Calculated properties

Within DFT-HSE06, NaSnS2 (R-3m) is found to have a V/N of 22.0 A^3/atom.